- C₆H₈Cl₂N₂Ni (P2/c), P = 1.5 GPa: HSE06 calculated smallest direct gap 3.701 eV